First-principles data

[HSE06 on r2SCAN geometries] amorphous In-Zn oxide (In:Zn = 1:3), Zn atom (neighbours O at 1.91 and 1.94 Å; H at 1.67 and 1.70 Å; nearest metal Zn at 2.79 Å; 1.67 Å from the defect) at an O vacancy holding two H (charge +1; as two H on metals; the missing O was bonded to 4 Zn; nearest metals Zn at 1.7 Å, Zn at 2.0 Å, Zn at 2.5 Å, Zn at 3.2 Å and Zn at 3.5 Å) (remark: a learned potential made the glass; the structure isn't a minimum in HSE06; the isotropic part lacks core polarization; this form is never the stable one in HSE06): a_iso(⁶⁷Zn) = -7.3 MHz, principal value of A(⁶⁷Zn) with the smallest magnitude = 13.2 MHz, ⁶⁷Zn hyperfine coupling Ayy (intermediate-magnitude principal value) = -16.5 MHz, zinc-67 principal hyperfine parameter A of largest magnitude = -18.6 MHz
[optB88-vdW//rev-vdW-DF2] reaction Al(CH3CH(CH2)CH3)3* → Al(CH3CH(CH2)CH3)2* + CH3CH(CH2)CH3* on Al-terminated θ-CuAl2(001) precovered with 15.9 Al per nm², 1.83 nm² surface supercell (remark: the same calculation in rev-vdW-DF2 missed its lab check on clean surfaces' barriers; the surface itself rearranges; a bond is so stretched that an adsorbate may be little more than its pieces; an adsorbed state may be short-lived; no saddle was found on the path): E_max(proposed path) − E(adsorbed reactant) = 0.00 eV
[ωB97M-V//ωB97X-D3(BJ)] gas-phase dissociative ionization e⁻ + Ir(Me-amd)(CO) → Ir(Me-amd)⁺ + CO + 2 e⁻, Me-amd: N,N'-dimethylacetamidinato (remark: not checked against measurements; far from the other functionals): 0 K thermochemical limit for the reaction = 9.01 eV
[r2SCAN+rVV10] initially bare rutile TiO2(110), after replacing 5.2 O per nm² by 2 Br each, 1.15 nm² cell (remark: a rebuilt layer, which a real surface needn't reach; sensitive to the slab's thickness): mean net Bader charge before modification, lifted surface Ti atoms bonded to 3 added Br atoms = 2.34 e, mean q_Bader(Ti) after modification, lifted surface Ti bonded to 3 added Br atoms = 1.99 e, avg. Ti–O backbond length, pre-modification (only bonds left intact, raised surface Ti with 3 added Br attached) = 2.026 Å, Ti–O bond length following modification, averaged over the intact back bonds of raised surface Ti bonded to 3 added Br = 1.765 Å